Compound & Case & Theory & Remark & Result \\
\hline
amorphous In2O3 & In atom (bonded to 6 O; 2.73 Å from the defect) (the lower in coupling of 2 such) at interstitial H (charge -1; as a hydroxyl; nearest metals In at 2.6 Å, In at 2.7 Å, In at 2.7 Å, In at 2.7 Å and In at 2.9 Å) & HSE06 on r2SCAN geometries & such values missed their lab check, which had only other elements; a learned potential made the glass; it may ionize in a larger cell; metals trap two of the electrons, and in HSE06 such forms are almost never as stable as charge +1 & quadrupole coupling C_Q of ¹¹⁵In 140 MHz \\
amorphous In-Ga oxide (In:Ga = 2:1) & In atom (bonded to 5 O; to 6 O without the defect; 3.67 Å from the defect) at an O vacancy holding one H (charge -1; as H on metal; the missing O was bonded to 2 In and 2 Ga; nearest metals In at 1.9 Å, Ga at 2.1 Å, In at 2.2 Å, Ga at 2.3 Å and Ga at 3.4 Å) & HSE06 on r2SCAN geometries & such values missed their lab check, which had only other elements; a learned potential made the glass; it may ionize in a larger cell; metals trap two of the electrons, and in HSE06 such forms are almost never as stable as charge +1; includes a lasting rearrangement of the glass & quadrupole coupling C_Q of ¹¹⁵In 320 MHz \\
amorphous oxide with a metal composition of In:Ga:Zn = 2:1:3 & In atom (bonded to 5 O and 1 H; to 5 O without the defect; 1.89 Å from the defect) at interstitial H (charge -1; as H on metal; nearest metals Zn at 1.6 Å, In at 1.9 Å, Zn at 2.4 Å, Zn at 2.5 Å and Ga at 2.9 Å) & HSE06 on r2SCAN geometries & such values missed their lab check, which had only other elements; a learned potential made the glass; usually not the lowest form at this charge & quadrupole coupling C_Q of ¹¹⁵In -191 MHz \\
amorphous In-Ga-Zn oxide (In:Ga:Zn = 3:1:1) & In atom (bonded to 5 O; 3.82 Å from the defect) at interstitial H (charge -1; as H on metal; nearest metals Zn at 1.6 Å, In at 2.3 Å, In at 2.6 Å, Zn at 3.7 Å and Ga at 3.7 Å) & r2SCAN & such values missed their lab check, which had only other elements; a learned potential made the glass; usually not the lowest form at this charge; includes a lasting rearrangement of the glass & quadrupole coupling C_Q of ¹¹⁵In -198 MHz; field-gradient asymmetry η 0.64 \\
amorphous oxide with a metal composition of In:Ga:Zn = 2:1:1 & In atom (bonded to 6 O; 3.05 Å from the defect) at interstitial H (charge -1; as a hydroxyl; nearest metals Ga at 2.2 Å, Zn at 2.3 Å, In at 2.4 Å, In at 3.0 Å and In at 3.0 Å) & LAK on r2SCAN geometries & such values missed their lab check, which had only other elements; a learned potential made the glass; it may ionize in a larger cell; metals trap two of the electrons, and in HSE06 such forms are almost never as stable as charge +1 & quadrupole coupling C_Q of ¹¹⁵In -141 MHz \\
amorphous oxide with a metal composition of In:Ga:Zn = 10:1:1 & In atom (bonded to 5 O; 2.97 Å from the defect) at interstitial H (charge -1; as a hydroxyl; nearest metals In at 2.7 Å, In at 2.8 Å, In at 2.8 Å, In at 3.0 Å and In at 3.0 Å) & r2SCAN & such values missed their lab check, which had only other elements; a learned potential made the glass; metals trap two of the electrons, and in HSE06 such forms are almost never as stable as charge +1; includes a lasting rearrangement of the glass & quadrupole coupling C_Q of ¹¹⁵In 199 MHz; field-gradient asymmetry η 0.35 \\
amorphous In-Ga oxide (In:Ga = 1:2) & In atom (with a share of the trapped electrons; neighbours O at 2.09, 2.22, 2.28 and 2.32 Å; nearest metal In at 2.69 Å; 5.01 Å from the defect) at interstitial H (charge -1; as a hydroxyl; nearest metals Ga at 2.4 Å, Ga at 2.6 Å, In at 2.7 Å, Ga at 2.9 Å and In at 2.9 Å) & HSE06 on r2SCAN geometries & such values missed their lab check, which had only other elements; a learned potential made the glass; metals trap two of the electrons, and in HSE06 such forms are almost never as stable as charge +1; includes a lasting rearrangement of the glass & quadrupole coupling C_Q of ¹¹⁵In -383 MHz; field-gradient asymmetry η 0.43 \\
amorphous In-Ga-Zn oxide (In:Ga:Zn = 3:2:1) & In atom (bonded to 6 O; 2.77 Å from the defect) at an O vacancy with one H 2.0 Å away (charge -1; as H on metal; the missing O was bonded to 3 In and 1 Ga; the metals nearest to the vacant site are Ga at 1.8 Å, In at 1.8 Å, In at 2.2 Å, In at 2.4 Å and Ga at 3.8 Å) & r2SCAN & such values missed their lab check, which had only other elements; a learned potential made the glass; it may ionize in a larger cell; metals trap two of the electrons, and in HSE06 such forms are almost never as stable as charge +1 & quadrupole coupling C_Q of ¹¹⁵In 154 MHz; field-gradient asymmetry η 0.75 \\
indium gallium oxide (amorphous, 1 In per 1 Ga) & In atom (bonded to 6 O at 2.06 to 2.40 Å), quenched sample no. 8, free of defects & r2SCAN & such values missed their lab check, which had only other elements; a learned potential made the glass & quadrupole coupling C_Q of ¹¹⁵In -219 MHz; field-gradient asymmetry η 0.85 \\
indium zinc oxide (amorphous, 1 In per 3 Zn) & In atom (bonded to 6 O at 2.09 to 2.47 Å), quenched sample no. 7, free of defects & HSE06 on r2SCAN geometries & such values missed their lab check, which had only other elements; a learned potential made the glass; the sign means little, as η is near 1 & quadrupole coupling C_Q of ¹¹⁵In -214 MHz \\
indium zinc oxide (amorphous, 1 In per 5 Zn) & In atom (bonded to 5 O at 2.08 to 2.24 Å), quenched sample no. 5, free of defects & HSE06 on r2SCAN geometries & such values missed their lab check, which had only other elements; a learned potential made the glass & quadrupole coupling C_Q of ¹¹⁵In -192 MHz \\
indium gallium oxide (amorphous, 3 In per 1 Ga) & In atom (bonded to 6 O; 3.49 Å from the defect) at an O vacancy (charge 0; the missing O was bonded to 2 In and 1 Ga; nearest metals In at 1.9 Å, In at 2.1 Å, Ga at 2.1 Å, In at 3.4 Å and In at 3.5 Å) & r2SCAN & such values missed their lab check, which had only other elements; a learned potential made the glass; it may ionize in a larger cell; the sign means little, as η is near 1 & quadrupole coupling C_Q of ¹¹⁵In 173 MHz; field-gradient asymmetry η 0.96 \\
indium zinc oxide (amorphous, 2 In per 1 Zn) & In atom (bonded to 5 O; 2.43 Å from the defect) at an O vacancy (charge +2; the missing O was bonded to 4 In and 1 Zn; nearest metals Zn at 2.3 Å, In at 2.4 Å, In at 2.4 Å, In at 2.5 Å and In at 2.8 Å) & r2SCAN & such values missed their lab check, which had only other elements; a learned potential made the glass; includes a lasting rearrangement of the glass; the sign means little, as η is near 1 & quadrupole coupling C_Q of ¹¹⁵In -293 MHz; field-gradient asymmetry η 0.95 \\
amorphous oxide with a metal composition of In:Ga:Zn = 2:1:2 & In atom (bonded to 5 O; 3.22 Å from the defect) at interstitial H (charge +1; as a hydroxyl; nearest metals In at 2.6 Å, In at 2.7 Å, Ga at 2.7 Å, In at 2.8 Å and In at 3.0 Å) & HSE06 on r2SCAN geometries & such values missed their lab check, which had only other elements; a learned potential made the glass & quadrupole coupling C_Q of ¹¹⁵In -253 MHz \\
amorphous oxide with a metal composition of In:Ga:Zn = 2:3:1 & In atom (bonded to 6 O; 3.06 Å from the defect) at interstitial H (charge +1; as a hydroxyl; nearest metals Ga at 2.5 Å, Zn at 2.6 Å, Zn at 2.8 Å, In at 2.9 Å and In at 2.9 Å) & HSE06 on r2SCAN geometries & such values missed their lab check, which had only other elements; a learned potential made the glass & quadrupole coupling C_Q of ¹¹⁵In 270 MHz \\
amorphous In-Zn oxide (In:Zn = 5:1) & In atom (bonded to 6 O; to 7 O without the defect; 3.69 Å from the defect) at an O vacancy holding one H (charge +1; as H on metal; the missing O was bonded to 1 In and 2 Zn; nearest metals Zn at 1.8 Å, Zn at 1.9 Å, In at 2.0 Å, In at 3.2 Å and In at 3.7 Å) & LAK on r2SCAN geometries & such values missed their lab check, which had only other elements; a learned potential made the glass; the sign means little, as η is near 1 & quadrupole coupling C_Q of ¹¹⁵In -242 MHz \\